Computed values

Calculations on a dilute Si solute in Nb2C (space group P-3m1) with r²SCAN yield a Si solution energy E_sol of 1.52 eV, a heat of solution of silicon at its solubility limit of 3.49 eV and a V(cell with one Si solute) − V(pristine cell) of 10.2 Å3.
With r²SCAN, we obtain for a dilute Si solute in Nb2B3 (space group Cmcm) a Si solution energy E_sol of 1.20 eV, a heat of solution of silicon at its solubility limit of 1.40 eV and a V(cell with one Si solute) − V(pristine cell) of 7.8 Å3.